Relaxed structures from a DFT study of a 6-layer stack of MoS2 in AbA CaC AbA BcB AbA BcB stacking; sites lettered from the bottom, anions in capitals

They can include metastable forms, forms that only their symmetry keeps from distorting, and reference structures, such as a clean host or a free molecule. Many lattices were held, and may come from another functional.

A free-standing sheet (6 Mo and 12 S atoms), relaxed in r2SCAN+rVV10:
18
Lattice="2.7463 -1.5856 0 2.7463 1.5856 0 0 0 49" pbc="T T F"
S 0 0 7.404
Mo 1.831 0 8.963
S 0 0 10.521
S 3.662 0 13.626
Mo 0 0 15.185
S 3.662 0 16.743
S 0 0 19.838
Mo 1.831 0 21.395
S 0 0 22.954
S 1.831 0 26.045
Mo 3.662 0 27.604
S 1.831 0 29.162
S 0 0 32.257
Mo 1.831 0 33.815
S 0 0 35.374
S 1.831 0 38.479
Mo 3.662 0 40.037
S 1.831 0 41.596

A free-standing sheet (6 Mo and 12 S atoms), relaxed in rev-vdW-DF2:
18
Lattice="2.7394 -1.5816 0 2.7394 1.5816 0 0 0 49" pbc="T T F"
S 0 0 7.53
Mo 1.826 0 9.101
S 0 0 10.673
S 3.653 0 13.69
Mo 0 0 15.262
S 3.653 0 16.834
S 0 0 19.849
Mo 1.826 0 21.42
S 0 0 22.993
S 1.826 0 26.007
Mo 3.653 0 27.579
S 1.826 0 29.151
S 0 0 32.166
Mo 1.826 0 33.738
S 0 0 35.31
S 1.826 0 38.328
Mo 3.653 0 39.899
S 1.826 0 41.47

A free-standing sheet (6 Mo and 12 S atoms), relaxed in optB86b-vdW:
18
Lattice="2.7376 -1.5805 0 2.7376 1.5805 0 0 0 49" pbc="T T F"
S 0 0 7.474
Mo 1.825 0 9.046
S 0 0 10.618
S 3.65 0 13.657
Mo 0 0 15.229
S 3.65 0 16.802
S 0 0 19.838
Mo 1.825 0 21.409
S 0 0 22.983
S 1.825 0 26.018
Mo 3.65 0 27.59
S 1.825 0 29.162
S 0 0 32.198
Mo 1.825 0 33.771
S 0 0 35.343
S 1.825 0 38.382
Mo 3.65 0 39.954
S 1.825 0 41.526

A free-standing sheet (6 Mo and 12 S atoms), relaxed in LDA:
18
Lattice="2.7023 -1.5602 0 2.7023 1.5602 0 0 0 49" pbc="T T F"
S 0 0 7.916
Mo 1.802 0 9.473
S 0 0 11.031
S 3.603 0 13.923
Mo 0 0 15.481
S 3.603 0 17.039
S 0 0 19.936
Mo 1.802 0 21.493
S 0 0 23.052
S 1.802 0 25.948
Mo 3.603 0 27.506
S 1.802 0 29.064
S 0 0 31.961
Mo 1.802 0 33.519
S 0 0 35.078
S 1.802 0 37.969
Mo 3.603 0 39.527
S 1.802 0 41.084
